Computed values

Formula; Symmetry; Case; Theory; Remark; Result
TiSi2; Cmcm; Cl_Si center, Si 4c site with nearest-neighbor Si at 2.51 Å; RPBE + defect scattering theory; not checked against measurements; residual resistivity in the dilute limit (averaged over directions) 45.3 μΩ cm per at.%
underdense amorphous InGaZnO4 of density 5.24 g/cm³; -; "O atom (bonded to 1 Ga and 2 Zn; 3.60 Å from the defect) at an O vacancy holding one H (charge -1; as H on metal; the missing O was bonded to 2 In and 2 Zn; nearest metals In at 1.5 Å, In at 2.1 Å, Zn at 2.5 Å, Zn at 2.6 Å and Ga at 3.9 Å)"; r²SCAN; "such values missed their lab check; a learned potential made the glass; metals trap two of the electrons, and in HSE06 such forms are almost never as stable as charge +1"; "quadrupole coupling C_Q of ¹⁷O 5.00 MHz; field-gradient asymmetry η 0.14"
amorphous indium gallium zinc oxide with an atomic ratio of In:Ga:Zn = 1:2:1; -; mean spectrum of 8 random O atoms, melt-quench model no. 4, without defects, 1 eV smearing, energy calibration from the experimental ZnO peak position; LAK with a full core hole on r2SCAN geometries; "not checked against measurements; a learned potential made the glass"; peak cross-section of the O K-edge absorption (the only peak) 1.02 Mb
a Ga dangling bond (backed by three N) near the interface of Si3N4 on the polar faces of GaN; -; 0.6 Å into the GaN from interface 1, the Ga face, (0001), of GaN against Si3N4, total charge 0, reaction: among the atoms of Ga-H + HF, a step that breaks Ga-H, Ga-F, Si-F and N-H and forms Ga-F and H-H; HISS; "one path at one site in one model; a more direct path may be much lower; not checked against measurements"; "forward barrier 1.62 eV; reverse barrier 1.03 eV"
Cl adatom on free-standing monolayer GaSe; -; -; r2SCAN+rVV10; not checked against measurements; formation energy when neutral (from Cl2 gas) 0.10 eV
amorphous Ga-Zn oxide (Ga:Zn = 1:5); -; "O atom (bonded to 4 Zn; 3.24 Å from the defect) at interstitial H (charge -1; as H on metal; nearest metals Zn at 1.6 Å, Zn at 1.7 Å, Zn at 3.2 Å, Zn at 3.2 Å and Zn at 3.2 Å)"; LAK on r2SCAN geometries; "such values missed their lab check; a learned potential made the glass; usually not the lowest form at this charge"; quadrupole coupling C_Q of ¹⁷O -2.71 MHz
gaseous CoH2; -; name: cobalt dihydride; ωB97M-V without VV10//ωB97X-D3(BJ); -; dipole moment 0.01 D
tetragonal (P42/nmc) HfO2 with V on 3.12% of the cation sites and N on 1.56% of the anion sites; -; stress-free, one quasi-random Hf31VO63N cell; r²SCAN; "the same calculation in r2SCAN+rVV10 missed its lab check; the tetragonal cell is distorted, and is tetragonal only on average"; energy relative to the polar Pca21 phase 56.0 meV per formula unit
a-TiO2 (4.1 OH/nm²); -; "tetrakis(dimethylamido)hafnium adsorbed on a full inhibitor layer of ethanol (bound by EtOH + OH* → C2H5O* + H2O; 4.1 per nm²), supercell area 1.46 nm², p_gas = 10 Pa"; transition-state theory on rev-vdW-DF2//r2SCAN+rVV10; "not checked against measurements; one patch of a glass that a learned potential made; with estimated vibrations"; log10 of the equilibrium fractional coverage by the intact molecule, ignoring reactions (250 °C) -6.7
fcc-Cu(111)/FeB-structured TiSi(010) heterointerface; -; listed bottom to top, 12:2 surface-cell match, strain ≤ 0.7%, close-packed rows parallel; r2SCAN + Landauer transport; "this method missed its lab check on sharp joins of pure metals; an idealized interface; it has moments that may be an artifact"; "specific resistance 6.02 fΩ m²; mean electron reflection probability (incident from the lower Cu) 89.5 %; mean electron reflection probability (incident from the upper TiSi) 52.0 %; Landauer conductance per area 0.1176 ×10¹⁵ S/m²"
monoclinic HfO2; P2_1/c; Cu_Hf center, spin-polarized, total moment 1 μB at charge state 0 and 2 μB at charge state -1, not the lowest-energy structure but a metastable one at charge state -1; r²SCAN; "the same atoms are lower as another defect; a lower electronic state was found; such energies were too low in their lab check"; vertical emission energy if radiative (electron capture at charge 0) 2.65 eV
CuAu-ordered GaAlAs2; -; Ru_Ga center, ordered alloy; DD-RSH-CAM; less sure for a partly filled d or f shell; "transition level above valence band (+1/0) 0.78 eV; transition level below conduction band (+1/0) 1.25 eV; transition level above valence band (0/-1) 1.22 eV; transition level below conduction band (0/-1) 0.81 eV; transition level above valence band (-1/-2) 1.64 eV; transition level below conduction band (-1/-2) 0.39 eV"